Simulation summary

Crystal & Space group & System & Functional & Result \\
\hline
rhombohedral CdAlSbSe & #160 & - & PET-MAD-S 1.6 (machine-learned potential) & average volume per atom 29.1 Å^3/atom \\
orthorhombic carbon diselenide (CSe$_2$) & #20 & - & PBEsol & average volume per atom 20.2 Å^3/atom \\
Zr3N4 & R-3m & +1.6% biaxial strain in the (0001) plane & PBEsol & strain-induced change in total energy 8.348 meV/atom; average in-plane stress (σ$_{xx}$ + σ$_{yy}$)/2 (tensile > 0) 6.875 GPa \\
tetragonal copper(II) oxide (CuO) & #131 & +1.2% axial strain in the [001] direction & PBEsol & calculated band gap 0.00 eV \\